crystal & symmetry & method & result \\
\hline
NaBa2La4Ni2Zn16Si2 & I4/mmm & r2SCAN+rVV10 & net spin moment 0.00 μB/atom \\
CaFe2O24P5SSb2 & P1 & r2SCAN+U & ΔEf -2.19 eV atom⁻¹ \\